bilayer of MoSSe (Se-Mo-S from the bottom) on MoSSe (S-Mo-Se from the bottom) midway between AbA BcB and AbA CaC stacking, out-of-plane pressure of 8 GPa, stacking labeled bottom to top, anions in uppercase | r2SCAN+rVV10 (remark: not checked against measurements) | energy (enthalpy) relative to AbA BcB stacking: 56.45 meV per unit cell | interlayer spacing between the facing atomic planes: 2.851 Å